Simulation summary

When WNbS2Se2 (P3m1, no. 156) is calculated with optB88-vdW (remark: doubtful), the density of states N(E) averaged over approximately EF ± 0.4 eV is 0.392 states/eV per atom. When an ordered RhGe0.5Si0.5(100) slab (Pmn21, no. 31) (8.0 Å thick film) is calculated with GGA-PBE, the work function Φ is 4.68 eV. We ran HSE on a Li5NCl2(11-20) slab (R-3m, no. 166) (7.2 Å thick film) and found that its electron affinity is 1.61 eV. When a FeCu(110) slab (P4/mmm, no. 123) (7.0 Å thick film) is calculated with RPBE (remark: doubtful: it includes the strain energy of another functional's geometry), the E_surf is 1.51 J/m^2. We ran GGA-PBE on La2Cu2Cd (Cmmm) and found that its lattice constant a is 4.330 angstrom, its unit cell dimension b is 14.82 angstrom, its lattice constant c is 3.853 angstrom, its calculated density is 6.951 g/cc, its average distance from each atom to its closest neighbor is 2.862 angstrom and its minimum atomic pair distance r_min is 2.568 angstrom. When an ordered GeS0.75Se1.25(100) slab (C2, no. 5) (10.2 Å thick film) is calculated with GGA-PBE, the ionization energy is 5.65 eV. We ran TPSS on an ilmenite-type ZnTiO3(0001) slab (R-3, no. 148) (9.4 Å thick film) and found that its electron affinity is 3.10 eV. We ran GGA-PBEsol on ordered Ge1.5Sn1.5N4 (Pm, no. 6) and found that its lattice constant a is 8.395 angstrom, its unit cell dimension b is 3.248 angstrom and its lattice constant c is 8.423 angstrom.